{"compound": "As1 Ga6 P1 Sb4", "space_group": "C2, #5", "method": "r2SCAN meta-GGA", "volume [Å³/atom]": 26.2}